r2SCAN predicts that an O atom (bonded to 1 In, 1 Ga and 1 Zn; 3.27 Å from the defect) at an O vacancy (charge +2; the missing O was bonded to 1 In and 2 Ga; nearest metals In at 2.0 Å, Ga at 2.7 Å, Ga at 3.0 Å, Ga at 3.2 Å and Ga at 3.7 Å) in low-density a-InGaZnO4 (ρ = 4.75 g/cm³) (remark: not checked against measurements; a learned potential made the glass; includes a lasting rearrangement of the glass; without the cell's charged background, about 0.2 eV higher per unit of positive charge; with the core hole its sign may differ) has an initial-state O 1s core-level binding energy shift relative to the O average in the defect-free film of -0.10 eV and a change in the atom's initial-state O 1s binding energy on introducing the defect of 0.20 eV. r2SCAN predicts that an O atom (bonded to 2 Ga and 1 Zn; 3.10 Å from the defect) at an O vacancy holding one H (charge +1; as H on metal; the missing O was bonded to 2 Ga and 1 Zn; nearest metals Ga at 2.0 Å, Ga at 2.0 Å, Zn at 2.9 Å, Ga at 3.2 Å and Ga at 3.3 Å) in amorphous InGaZnO_x (In/Ga/Zn molar ratio 1/3/2) (remark: not checked against measurements; a learned potential made the glass; without the cell's charged background, about 0.2 eV higher per unit of positive charge; with the core hole its sign may differ) has an initial-state O 1s core-level binding energy shift relative to the O average in the defect-free film of 0.47 eV and a change in the atom's initial-state O 1s binding energy on introducing the defect of 0.20 eV.